MnLiSe₂ in P3̄m1, No. 164 by DFT (r2SCAN) (remark: the magnetic order is undecided) → net magnetic moment μ 1.00 μB/atom
SF₇B in R3, No. 146 by HSE06+D3 → net magnetic moment μ 0.00 μB/atom
Nb3WO5 in Amm2 by DFT (r2SCAN) → net magnetic moment μ 0.00 μB/atom
NiNbB in Pnma, No. 62 by DFT (r2SCAN) → net magnetic moment μ 0.00 μB/atom
WTi₇N₈ in Fm3̄m, No. 225 by DFT (PBEsol) → net magnetic moment μ 0.00 μB/atom
NaSb₃Te₂ in P3̄m1, No. 164 by DFT (r2SCAN) → net magnetic moment μ 0.00 μB/atom
Sn₂MgO₅ in Cmcm, No. 63 by hybrid DFT (HSE06) → net magnetic moment μ 0.00 μB/atom
Co₈TlK₂Te₈ in P4/mmm, No. 123 by DFT (r2SCAN) → net magnetic moment μ 0.00 μB/atom
ReZr₈ in C2/m, No. 12 by DFT (r2SCAN) → net magnetic moment μ 0.00 μB/atom
Al₂PbO₄ in Ama2, No. 40 by DFT (r2SCAN) → net magnetic moment μ 0.00 μB/atom
AuPdLi₂ in Fm3̄m, No. 225 by DFT (r2SCAN) → net magnetic moment μ 0.00 μB/atom
CdGeN₂ in Pna2₁, No. 33 by DFT (r2SCAN) → net magnetic moment μ 0.00 μB/atom
Mn₄GeSi₃ in R3, No. 146 by DFT (r2SCAN) → net magnetic moment μ 1.03 μB/atom
WPtO₄ in Pnma, No. 62 by r2SCAN+U → net magnetic moment μ 0.00 μB/atom
UPdS₂ in P2₁/c, No. 14 by DFT (r2SCAN) (remark: the magnetic order is undecided) → net magnetic moment μ 0.00 μB/atom
Mo₄TiN₃ in I4/mmm, No. 139 by DFT (LDA) → net magnetic moment μ 0.00 μB/atom